DFT results

* clean Ge(001)-2×1, reaction SiHCl3(g) → SiCl3* + H* (dissociative adsorption; SiCl3 goes to the Sn atom and H to the Ge atom) at neighbouring atoms of two dimers in one row (bare Ge and bare Sn), 2.56 nm² cell: transition-state theory on rev-vdW-DF2//r2SCAN+rVV10 (remark: r2SCAN+rVV10 missed its lab check on barriers) log10 of the rate of crossing the barrier in s⁻¹ (from the gas at 1 Torr, per free site, 300 °C) -1.7, log10 of the rate of crossing the barrier in s⁻¹ (from the gas at 1 Torr, per free site, 400 °C) -1.3, log10 of the rate of crossing the barrier in s⁻¹ (from the gas at 1 Torr, per free site, 500 °C) -1.0, log10 of the rate constant of crossing the barrier in s⁻¹ (from the adsorbed state, 300 °C) 6.5, log10 of the rate constant of crossing the barrier in s⁻¹ (from the adsorbed state, 400 °C) 7.2, log10 of the rate constant of crossing the barrier in s⁻¹ (from the adsorbed state, 500 °C) 7.8
* amorphous phase of InGaZnO$_4$ (3 K/ps quench), In atom (with a share of the trapped electrons; neighbours O at 2.06, 2.21, 2.41 and 2.42 Å; nearest metal In at 2.85 Å; 2.13 Å from the defect) at an O vacancy with one H 2.1 Å away (charge -1; as H on metal; the missing O was bonded to 2 In, 1 Ga and 1 Zn; the metals nearest to the vacant site are In at 1.3 Å, In at 2.1 Å, Ga at 2.3 Å, Zn at 2.7 Å and Ga at 3.4 Å): HSE06 ΔSCF on r2SCAN geometries (remark: not checked against measurements; a learned potential made the glass; metals trap two of the electrons, and in HSE06 such forms are almost never as stable as charge +1; without the cell's charged background, about 0.2 eV higher per unit of positive charge) core-level In 3d binding-energy shift (relative to its element's mean in the defect-free film) -0.32 eV
* a-InGaO (In:Ga = 1:5), O atom (bonded to 2 In and 1 Ga at 1.86 to 2.13 Å), defect-free, quenched sample 8: DFT-r2SCAN (remark: such values missed their lab check; a learned potential made the glass) quadrupole coupling C_Q of ¹⁷O 5.21 MHz, field-gradient asymmetry η 0.59
* the aqueous reaction H2O2 + Si(OH)3(OSiH3) → H2O + Si(OH)2(OOH)(OSiH3), undissociated molecules at 1 mol/L in pure water, no explicit solvent: ωB97M-V/SMD//B3LYP-D4 (remark: checked against only a few measurements) Gibbs energy of reaction at 25 °C 24.7 kJ/mol, electronic energy of reaction 11.8 kJ/mol
* C diffusion along the coincidence interface of Mo(110) with TiN(001), matched at 12:10 surface cells, rotated by 26.2°, TiN strained by -1.9% and -4.1%: DFT-PBEsol (remark: the same calculation in r2SCAN missed its lab check; an idealized interface) migration barrier of the interstitial C (along [-111]) 2.35 eV, migration barrier of the interstitial C (along [1-12]) 2.35 eV
* single In adatom on clean AlN(10-10): rev-vdW-DF2 (remark: the same calculation in r2SCAN+rVV10 missed its lab check on metal adatoms) adsorption energy from the free atom (negative if bound) -1.991 eV
* AlN (P63mc) with O on 2.78% of the N sites (1.3×10²¹ cm⁻³), periodic array of neutral dopants, at the undoped r2SCAN lattice, no spin-orbit coupling: TASK on r2SCAN geometries (remark: the same calculation in HSE06 missed its lab check) calculated change in the band gap (undoped host with as many electrons in jellium) -0.057 eV
* TaSi$_2$(10-12) surface reaction TaF$_5$* → TaF$_4$* + F* (Si-terminated slab, 15.7 at./nm² of preadsorbed Si), 1.53 nm² cell: RPBE//rev-vdW-DF2 (remark: this method puts whole depositions too far uphill; the surface itself rearranges; the layer rearranges into a lower form than its reference; an adsorbed state may be short-lived; the layer has a lower arrangement that the search missed; the layer is metastable) reaction energy (each species adsorbed separately) -0.08 eV
* B on Ru's site in amorphous Ru50Zr50, mean over sites: DFT-r2SCAN (remark: not checked against measurements; a learned potential made the glass; sites were chosen for an easy hop of the host's atom) barrier to hop into a neighbouring Ru vacancy 1.13 eV
* β-phase Si$_3$N$_4$ (0001) surface functionalized with NH$_2$ at 6.0 groups/nm² and NH at 6.0 groups/nm², etch step (*N)Si(OH)3 + H2O(g) → *NH + Si(OH)4(g) (H2O breaking the last Si-N back bond, with a neighbouring group of the surface as the proton's relay; once the site has reacted with 2 H2O), 1.50 nm² cell: rev-vdW-DF2//r2SCAN+rVV10 (remark: not checked against measurements) adsorption energy before reaction (negative if bound) -0.61 eV, reaction energy (from the separated reactants to the separated products) -0.04 eV, reaction energy (from the separated reactants to the adsorbed products, before desorption) -1.10 eV, desorption energy of the gaseous product 1.06 eV
* bare Ir(111) surface, reaction TiCl4 → TiCl3* + Cl* (dissociative adsorption), 1.02 nm² cell: r2SCAN+rVV10 zero-point correction to the activation barrier (from the adsorbed state) -0.02 eV, zero-point correction to the transition-state energy (relative to the separated reactants) 0.01 eV, zero-point correction to the adsorption energy before reaction 0.02 eV, zero-point correction to the reaction energy (from the separated reactants to the product) 0.01 eV
* a-InZnO (In:Zn = 2:1), O atom (bonded to 3 In and 1 Zn; 2.71 Å from the defect) at interstitial H (charge +1; as a hydroxyl; nearest metals Zn at 2.4 Å, Zn at 2.5 Å, Zn at 2.5 Å, In at 2.8 Å and Zn at 2.9 Å): LAK on r2SCAN geometries (remark: such values missed their lab check; a learned potential made the glass) quadrupole coupling C_Q of ¹⁷O 2.62 MHz